Simulation summary

| Crystal | Space group | Case | Method | Remark | Result |
|---|---|---|---|---|---|
| Zn2CdTe3 | Cc, monoclinic | +0.75% biaxial strain in the (001) plane | SevenNet-l3i5+D3(BJ) (machine-learned potential) | - | volume 30.6 Å³ per atom |
| PtRhAl2 | I-4m2 | on the lattice of PtNiAl2 | r2SCAN meta-GGA | - | mean distance to the nearest neighbour 2.556 Å; mean distance from the Rh site to its 12 nearest neighbours 2.659 Å |
| SnAlNaTeSe3 | P1, triclinic | - | r2SCAN meta-GGA | without LO-TO splitting | top optical phonon 376 cm⁻¹ |
| Ag2Au | C2/m, monoclinic | - | DFT (PBEsol) | - | volume 16.7 Å³ per atom |
| AlIn3Sb4 | Pm, monoclinic | - | HSE06 hybrid DFT | - | computed smallest direct gap 0.695 eV |
| AlGaScN3 | I4mm, tetragonal | -1.6% uniaxial strain along [001] | r2SCAN meta-GGA | - | volume 9.8 Å³ per atom |
| Pd3TeSe5 | P3m1, trigonal | on the lattice of Pt3TeSe5 | r2SCAN+D3(BJ) | - | mean distance to the nearest neighbour 2.552 Å; mean distance from the Pd site to its 6 nearest neighbours 2.557 Å |
| B2NAs | P-4m2 | - | DFT (PBEsol) | - | volume 9.5 Å³ per atom |
| ZrSnSe3Te | P3m1, trigonal | - | r2SCAN+rVV10 | - | volume 27.3 Å³ per atom |
| AlAg3 | P6_3/mmc, hexagonal | - | DFT (PBEsol) | - | volume 16.2 Å³ per atom |
| Cu2SiS3 | Cmc2_1, orthorhombic | +2.25% biaxial strain in the (010) plane | r2SCAN meta-GGA | - | lowest optical phonon at the zone centre (negative if imaginary) 69.94 cm⁻¹; mean electronic relative permittivity 7.917; long-wavelength refractive index (mean over directions) 2.814 |
| Li3FrS2 | P-3m1, trigonal | - | SCAN+rVV10 | - | energy of formation -1.18 eV per atom |
| In2VZr3C2 | P3m1, trigonal | - | r2SCAN meta-GGA | - | resistivity at 300 K 29.1 μΩ cm |
| PdIrV | P6_3/mmc, hexagonal | on the lattice of VIrCo | HSE06 hybrid DFT | - | computed band gap 0.00 eV |
| Zn3MgSe4 | Pm, monoclinic | - | PBEsol+D3(BJ) | - | energy of formation -0.67 eV per atom |
| Ca2LiPSe | P4/mmm, tetragonal | -4.5% biaxial strain in the (001) plane, other dimensions held | DFT (PBEsol) | - | energy relative to the unstrained cell 47.80 meV/atom; mean in-plane stress, positive in tension -7.425 GPa |